Computed values

crystal & symmetry & theory & mean atomic volume [Å³/atom] \\
\hline
CdInPS & P3m1 & DFT-HSE06 & 23.7 \\
Na$_2$LaTcO$_6$ & P2$_1$ & DFT-r2SCAN & 13.0 \\
NiMn4N5 & I4/mmm & DFT-r2SCAN & 9.0 \\
Al2Sn3F12 & R3c & DFT-r2SCAN & 15.1 \\